First-principles data

an O vacancy near the interface of amorphous HfO2 on amorphous SiO2 (model 2), 5.4 Å into the amorphous HfO2 from interface 1, total charge 0, reaction: among the atoms of the O vacancy + H2, a step that breaks Hf-H, Hf-H, Hf-H and Hf-O and forms Hf-H, Hf-H, Hf-O, Hf-H and Hf-O by RPBE (remark: one path at one site in one model; a more direct path may be much lower; not checked against measurements) => energy barrier from the initial state to the transition state 0.99 eV, reverse energy barrier 0.96 eV
regular O atom near the interface of amorphous SiO2 on rutile SnO2(101), 3.7 Å into the amorphous SiO2 from interface 1, total charge +1, reaction: O-H → H on another O, sought towards the channel's middle by HSE06 hybrid DFT (remark: one path at one site in one model; a higher saddle may be missing; the reactants have a lower arrangement; not checked against measurements) => energy barrier from the initial state to the transition state 0.58 eV
regular Si-O bond near the interface of SiO2 on relaxed Si0.25Ge0.75(001), 2.1 Å into the amorphous SiO2 from interface 1, total charge 0, reaction: among the atoms of Si-O + H2, a step that breaks Si-O and H-H and forms Si-H and O-H by r2SCAN meta-GGA (remark: one path at one site in one model; a more direct path may be much lower; not checked against measurements) => energy barrier from the initial state to the transition state 3.08 eV, reverse energy barrier 1.17 eV
•N≡Si2Ga center near the Si₃N₄ interface with polar Al₀.₂₅Ga₀.₇₅N surfaces, 1.4 Å into the amorphous Si3N4 from interface 1, the metal face, (0001), of Al0.25Ga0.75N against Si3N4, total charge 0, reaction: N-H → bare N + H on a nearby anion by r2SCAN meta-GGA (remark: one path at one site in one model; a route with other bond changes is lower; not checked against measurements) => energy barrier from the initial state to the transition state 1.28 eV, reverse energy barrier 0.30 eV
V_O near the SiO₂/GaN interface on the polar faces of GaN, 5.5 Å into the amorphous SiO2 from interface 2, the N face, (000-1), of GaN against SiO2, total charge 0, reaction: Si-Si + H2 → Si-H + H-Si by HISS (remark: one path at one site in one model; may include a change elsewhere in the stack; not checked against measurements) => energy barrier from the initial state to the transition state 2.15 eV, reverse energy barrier 3.58 eV, reaction energy, ΔE -1.43 eV
Si_2O≡Si dangling bond near the interface in Si(001)/SiO₂/Al₂O₃, 0.5 Å into the Si from interface 1, the upper (001) face of Si against SiO2, total charge 0, reaction: Si• + H2 → Si-H + H by r2SCAN+rVV10 (remark: one path at one site in one model; the released atom ends up bonded, not free; the same calculation in HSE06 missed its lab check) => energy barrier from the initial state to the transition state 0.83 eV, reverse energy barrier 0.75 eV, reaction energy, ΔE 0.08 eV
threefold-coordinated Si atom (O_3≡Si•) near the interface of SiO₂ on Si(001) (model 3), 3.6 Å into the amorphous SiO2 from interface 2, total charge 0, reaction: Si• + H2S → Si-SH + H by HISS (remark: one path at one site in one model; not checked against measurements) => energy barrier from the initial state to the transition state 0.21 eV, reverse energy barrier 0.20 eV, reaction energy, ΔE 0.01 eV
oxygen vacancy near the Al₂O₃/Al₀.₂₅Ga₀.₇₅N(0001) interface, 4.8 Å into the amorphous Al2O3 from interface 1, the Ga face, (0001), of Al0.25Ga0.75N against Al2O3, total charge 0, reaction: the O vacancy + H2 → 2 H on its cations by RPBE (remark: one path at one site in one model; not checked against measurements) => energy barrier from the initial state to the transition state 0.79 eV
SiO₂ on Si₀.₇₅Ge₀.₂₅(110) with the in-plane lattice parameter of the Si₀.₇₅Ge₀.₂₅ fixed to that of Si, Si dangling bond (backed by three Si, a centre of the Pb family) near the interface, 0.7 Å into the Si0.75Ge0.25 from interface 2, total charge -1, reaction: Si-H → H in one of that atom's back bonds by r2SCAN meta-GGA (remark: one path at one site in one model; a carrier stays in the bands, so the reacting atoms have another charge; the same calculation in HSE06 missed its lab check) => energy barrier from the initial state to the transition state 1.92 eV
vacant O site near the amorphous HfO₂/monolayer WS₂ interface, 1.6 Å into the amorphous HfO2 from interface 2, total charge +1, reaction: H in the O vacancy → the vacancy + H on a nearby anion by HISS (remark: one path at one site in one model; may include a change elsewhere in the stack; not checked against measurements) => energy barrier from the initial state to the transition state 3.03 eV
O₂Ge-back-bonded Ge dangling bond near the GeO₂/Ge(001) interface of model 2, 1.1 Å into the amorphous GeO2 from interface 1, total charge 0, reaction: Ge• + HCl → Ge-Cl + H by LC-ωPBE (remark: one path at one site in one model; the released atom ends up bonded, not free; may include a change elsewhere in the stack; the start is hardly a minimum; not checked against measurements) => energy barrier from the initial state to the transition state 0.10 eV
O vacancy near the a-Al₂O₃/ZnO(112̄0) interface, 5.5 Å into the ZnO from interface 1, total charge +2, reaction: H in the O vacancy + H on a nearby anion → the vacancy + H2 by HISS (remark: one path at one site in one model; the reactants have a lower arrangement; not checked against measurements) => energy barrier from the initial state to the transition state 1.32 eV, reaction energy, ΔE 0.85 eV
dangling bond on a silicon atom with two Si and one O nearest neighbors, in the vicinity of the Al₂O₃/Si(001) interface, 0.6 Å into the Si from interface 2, the lower (001) face of Si against Al2O3, total charge 0, reaction: Si• + HCl → Si-Cl + H by r2SCAN meta-GGA (remark: one path at one site in one model; the released atom ends up bonded, not free; an end point may not be fully relaxed; the climb out of an intermediate well exceeds this barrier; more than one step, with one saddle converged; the path dips below its start; not checked against measurements) => energy barrier from the initial state to the transition state 0.17 eV
(Ge)(O)(Si)Si dangling-bond center, with the DB on the central Si, near the SiO₂/Si₀.₅Ge₀.₅(001) interface (Si₀.₅Ge₀.₅ coherently strained to Si), 0.7 Å into the Si0.5Ge0.5 from interface 2, total charge -1, reaction: Si-H → H in one of that atom's back bonds by r2SCAN meta-GGA (remark: one path at one site in one model; a carrier stays in the bands, so the reacting atoms have another charge; the same calculation in HSE06 missed its lab check) => energy barrier from the initial state to the transition state 1.83 eV, reverse energy barrier 0.07 eV, reaction energy, ΔE 1.76 eV
a regular Al-O bond near the interface of amorphous Al2O3 on amorphous SiO2, 0.1 Å into the amorphous Al2O3 from interface 2, total charge 0, reaction: Al-O + H2 → Al-H + H-O by HISS (remark: one path at one site in one model; the bonds that change differ from those named; more than one step, with one saddle converged; not checked against measurements) => energy barrier from the initial state to the transition state 2.06 eV, reverse energy barrier 1.19 eV
a regular Si-O bond near the interface of HfO2 on Si(001), 0.4 Å into the Si from interface 1, the upper (001) face of Si against HfO2, total charge 0, reaction: Si-O + H2O → Si-OH + H-O by r2SCAN meta-GGA (remark: one path at one site in one model; the bonds that change differ from those named; not checked against measurements) => energy barrier from the initial state to the transition state 1.49 eV, reverse energy barrier 0.79 eV, reaction energy, ΔE 0.71 eV
oxygen vacancy near the HfO₂/GaAs(110) interface, 0.0 Å into the GaAs from interface 1, the upper (110) face of GaAs against HfO2, total charge +1, reaction: H in the O vacancy → the vacancy + H on a nearby anion by HISS (remark: one path at one site in one model; not checked against measurements) => energy barrier from the initial state to the transition state 1.76 eV, reverse energy barrier 0.78 eV, reaction energy, ΔE 0.98 eV
V_O defect in the vicinity of the polar-face 4H-SiC/nitrided SiO₂ interface, 0.4 Å into the amorphous SiO2 from interface 1, the Si face, (0001), of 4H-SiC against nitrided SiO2, total charge 0, reaction: Si-Si + HF → Si-F + H-Si by r2SCAN meta-GGA (remark: one path at one site in one model; may include a change elsewhere in the stack; not checked against measurements) => energy barrier from the initial state to the transition state 0.99 eV, reverse energy barrier 2.45 eV, reaction energy, ΔE -1.46 eV
dangling bond on a germanium atom with two Ge and one O nearest neighbors, in the vicinity of the HfO₂/Ge(001) interface, 0.4 Å into the Ge from interface 2, the lower (001) face of Ge against HfO2, total charge 0, reaction: Ge-H → H in one of that atom's back bonds by r2SCAN meta-GGA (remark: one path at one site in one model; not checked against measurements) => energy barrier from the initial state to the transition state 1.42 eV, reverse energy barrier 0.55 eV, reaction energy, ΔE 0.87 eV
O dangling bond (backed by one Al) near the interface of amorphous Al₂O₃ on monolayer MoS₂, 0.9 Å into the amorphous Al2O3 from interface 2, total charge 0, reaction: O-H → bare O + H on a nearby anion by HISS (remark: one path at one site in one model; a route with other bond changes is lower; not checked against measurements) => energy barrier from the initial state to the transition state 3.85 eV
N vacancy near the pseudomorphic Al₀.₂₅Ga₀.₇₅N/GaN(0001) interface, 1.0 Å into the Al0.25Ga0.75N from interface 1, the Ga face, (0001), of GaN against Al0.25Ga0.75N, total charge +1, reaction: the N vacancy + H2 → 2 H on its cations by r2SCAN meta-GGA (remark: one path at one site in one model; not checked against measurements) => energy barrier from the initial state to the transition state 0.12 eV, reverse energy barrier 1.95 eV, reaction energy, ΔE -1.83 eV
a regular Al-O bond near the interface of amorphous Al2O3 on monolayer WSe2, 1.8 Å into the amorphous Al2O3 from interface 1, total charge 0, reaction: among the atoms of Al-O + H2, a step that breaks Al-O and H-H and forms Al-H, Al-O and O-H by RPBE (remark: one path at one site in one model; a more direct path may be much lower; not checked against measurements) => energy barrier from the initial state to the transition state 1.23 eV, reverse energy barrier 0.82 eV
a Si dangling bond (backed by three C) near the interface of Al2O3 on 4H-SiC(0001), 0.8 Å into the 4H-SiC from interface 1, the Si face, (0001), of 4H-SiC against Al2O3, total charge 0, reaction: Si-H → H in one of that atom's back bonds by r2SCAN meta-GGA (remark: one path at one site in one model; the same calculation in HSE06 missed its lab check) => energy barrier from the initial state to the transition state 3.32 eV, reverse energy barrier 0.14 eV, reaction energy, ΔE 3.17 eV
an As dangling bond (backed by one Al, one Ga and one In) near the interface of Al2O3 on As-terminated In0.5Ga0.5As(001), 1.0 Å into the In0.5Ga0.5As from interface 2, the lower As-terminated (001) face of In0.5Ga0.5As against Al2O3, total charge 0, reaction: As-H + HCl → As-Cl + H2 by r2SCAN meta-GGA (remark: one path at one site in one model; an end point may not be fully relaxed; the climb out of an intermediate well exceeds this barrier; more than one step, with one saddle converged; not checked against measurements) => energy barrier from the initial state to the transition state 0.11 eV
V_O near the a-ZrO₂/a-Al₂O₃ interface, 5.4 Å into the amorphous ZrO2 from interface 1, total charge 0, reaction: the O vacancy + H2 → 2 H on its cations by r2SCAN+rVV10 (remark: one path at one site in one model; the start was held apart, and is no minimum; the H2 is bound to the site; a doubtful saddle; no saddle lies above both ends; the climb out of an intermediate well exceeds this barrier; more than one step, with one saddle converged; not checked against measurements) => energy barrier from the initial state to the transition state 0.00 eV
normal Al-O bond near the interface of a-Al₂O₃ on beta-Ga₂O₃(2̄01), 1.1 Å into the amorphous Al2O3 from interface 2, total charge 0, reaction: Al-O + H2 → Al-H + H-O by r2SCAN+rVV10 (remark: one path at one site in one model; not checked against measurements) => energy barrier from the initial state to the transition state 1.20 eV, reverse energy barrier 0.03 eV, reaction energy, ΔE 1.16 eV
silicon dangling bond back-bonded to three silicon atoms near the interface of HfSiO₄ with Si(001), 0.5 Å into the Si from interface 2, the lower (001) face of Si against HfSiO4, total charge 0, reaction: Si-H + H′2 → Si-H′ + HH′ by r2SCAN+rVV10 (remark: one path at one site in one model; the same calculation in HSE06 missed its lab check) => energy barrier from the initial state to the transition state 2.44 eV, reverse energy barrier 2.45 eV, reaction energy, ΔE -0.01 eV
dangling orbital on indium coordinated by two P and one O in the vicinity of the interface that Al₂O₃ forms with the In-terminated (001) surface of InP, 0.4 Å into the InP from interface 2, the lower cation-terminated (001) face of InP against Al2O3, total charge +1, reaction: In-H + H on an anion → bare In + H2 by HSE06 hybrid DFT (remark: one path at one site in one model; not checked against measurements) => energy barrier from the initial state to the transition state 0.75 eV
nitrogen vacancy near the Al₂SiO₅/GaN(0001) interface, 4.1 Å into the GaN from interface 1, the Ga face, (0001), of GaN against Al2SiO5, total charge +2, reaction: H in the N vacancy → the vacancy + H on a nearby anion by HSE06 hybrid DFT (remark: one path at one site in one model; not checked against measurements) => energy barrier from the initial state to the transition state 2.25 eV, reverse energy barrier 1.48 eV, reaction energy, ΔE 0.77 eV
an O vacancy near the interface of amorphous SiO2 on monolayer MoS2, 8.0 Å into the amorphous SiO2 from interface 1, total charge 0, reaction: Si-Si + a free H atom → Si• + H-Si, or a bridge of H by LC-ωPBE (remark: one path at one site in one model; may include a change elsewhere in the stack; not checked against measurements) => energy barrier from the initial state to the transition state 0.06 eV, reverse energy barrier 1.75 eV, reaction energy, ΔE -1.69 eV
normal Al–O bond near the interface of SiO₂ with the polar faces of Al₀.₂₅Ga₀.₇₅N, 0.1 Å into the amorphous SiO2 from interface 1, the metal face, (0001), of Al0.25Ga0.75N against SiO2, total charge 0, reaction: Al-O + H2O → Al-OH + H-O by RPBE (remark: one path at one site in one model; may include a change elsewhere in the stack; not checked against measurements) => energy barrier from the initial state to the transition state 2.28 eV, reverse energy barrier 0.17 eV, reaction energy, ΔE 2.11 eV